Computed values

RPBE//rev-vdW-DF2 run on Al(C₂H₅)₃Cl(ads) + TiCl₃(ads) → Al(C₂H₅)₂Cl(ads) + Ti(C₂H₅)Cl₃(ads) on Al-terminated γ-TiAl(110) (remark: this method puts whole depositions too far uphill; may include the slab's own magnetism) finished: reaction energy (each species adsorbed separately) = -0.36 eV
RPBE//rev-vdW-DF2 run on the reaction Mo(NH2)Br* → Mo(NH)Br* + H* on Mo/N-terminated β-Mo2N(001) (remark: this method puts whole depositions too far uphill; the program warned about an electronic state) finished: reaction energy (each species adsorbed separately) = 0.02 eV
rev-vdW-DF2 run on the reaction Rh(acac)(cod)* + O* → Rh(cyclo[CH2CH2CHCHCH2CHCHCH])(acac)* + OH* on Rh(211), acac: acetylacetonate, cod: 1,5-cyclooctadiene (remark: this method puts whole depositions too far uphill) finished: reaction energy (each species adsorbed separately) = -1.45 eV
rev-vdW-DF2 run on reaction SiHF(a) → SiF(a) + H(a) on PtSi(011), Si termination, b < a < c axis convention (remark: not checked against measurements) finished: reaction energy (each species adsorbed separately) = -0.43 eV